Calculated properties

Formula	Space group	Case	Method	Result
AlTiO3	C2	-	r²SCAN+U	ΔHf -3.22 eV atom⁻¹
TiMo2Sb3Te4	Fmm2	-	r²SCAN+rVV10	ΔHf -0.32 eV atom⁻¹
CdI	R3m	(11-26) surface plane	r²SCAN+rVV10	specific surface energy 0.27 J/m^2
Al7Sn2GeSiSb7	P3m1	-	HSE06	theoretical lowest direct bandgap 0.68 eV